Simulation summary

r²SCAN with independent particles and HSE06's gap, where absorption reaches 1 per μm run on Cs3Ti2O2Br7 (Cmcm) finished: absorption onset (α = 1 μm⁻¹) = 3.41 eV
r²SCAN+U with independent particles and HSE06's gap, where absorption reaches 1 per μm run on TiNb6V4O14 (C2/c), gap: HSE06, wavelength: 589, thickness: 500 finished: absorption onset (α = 1 μm⁻¹) = 1.94 eV
r²SCAN with independent particles and HSE06's gap, where absorption reaches 1 per μm run on KGaSe2 (I-4m2) (remark: by direct transitions alone, 0.39 eV above the indirect gap) finished: absorption onset (α = 1 μm⁻¹) = 2.50 eV
r²SCAN+rVV10 with independent particles and G0W0's gap, where absorption reaches 1 per μm run on LiGaAs4 (F222) (remark: by direct transitions alone, 0.24 eV above the indirect gap) finished: absorption onset (α = 1 μm⁻¹) = 2.15 eV
r²SCAN+U with independent particles and r²SCAN+U's gap, where absorption reaches 1 per μm run on CuO (P-1), gap: own, wavelength: 589, thickness: 30 (remark: by direct transitions alone, 0.24 eV above the indirect gap) finished: absorption onset (α = 1 μm⁻¹) = 1.79 eV
r²SCAN with independent particles and r²SCANh's gap, where absorption reaches 1 per μm run on Bi2Ti2O7 (P3_2), gap: own, wavelength: 589, thickness: 500 finished: absorption onset (α = 1 μm⁻¹) = 3.76 eV
r²SCAN with independent particles and HSE06's gap, where absorption reaches 1 per μm run on Tl2TaNbO6 (R3) (remark: by direct transitions alone, 0.92 eV above the indirect gap) finished: absorption onset (α = 1 μm⁻¹) = 4.69 eV
r²SCAN with independent particles and HSE06's gap, where absorption reaches 1 per μm run on Cu3PO4 (P-3m1) (remark: by direct transitions alone, 0.55 eV above the indirect gap) finished: absorption onset (α = 1 μm⁻¹) = 2.43 eV
r²SCAN with independent particles and HSE06's gap, where absorption reaches 1 per μm run on W15Te6Se10S14 (Cm) (remark: by direct transitions alone, 1.18 eV above the indirect gap) finished: absorption onset (α = 1 μm⁻¹) = 2.12 eV
r²SCAN with independent particles and HSE06's gap, where absorption reaches 1 per μm run on Zn3Ge2Te5 (R3m) (remark: by direct transitions alone, 0.03 eV above the indirect gap) finished: absorption onset (α = 1 μm⁻¹) = 1.60 eV
r²SCAN+rVV10 with independent particles and HSE06's gap, where absorption reaches 1 per μm run on DyS2 (P2_1/c) (remark: by direct transitions alone, 1.69 eV above the indirect gap) finished: absorption onset (α = 1 μm⁻¹) = 2.69 eV
r²SCAN with independent particles and HSE06's gap, where absorption reaches 1 per μm run on cubic BaTiO3, gap: HSE06, wavelength: 589, thickness: 500 (remark: by direct transitions alone, 0.08 eV above the indirect gap) finished: absorption onset (α = 1 μm⁻¹) = 3.34 eV